Calculated properties

- CdPbS2 (P4/mmm, #123): PBEsol+D3(BJ) DOS within ~0.2 eV of E_F 0.144 states/eV per atom